Computed values

1. a-InGaZnO4, O atom (neighbours Zn at 1.94 Å (which has 4 O), Zn at 1.95 Å (4 O), In at 2.11 Å (5 O), Zn at 2.33 Å (5 O)), quenched structure 1, no defects, broadening of 1 eV, energy axis shifted so the ZnO peak matches experiment: LAK with a full core hole on r2SCAN geometries (remark: such values missed their lab check; a learned potential made the glass) O K-edge onset energy (σ = 0.25 Mb) 531.76 eV, intensity-weighted mean energy of the O K-edge absorption (528–548 eV) 538.18 eV, energy of the 1st of 2 peaks in the oxygen K-edge X-ray absorption spectrum 534.9 eV, energy position of oxygen K-edge XANES peak 2 of 2 542.8 eV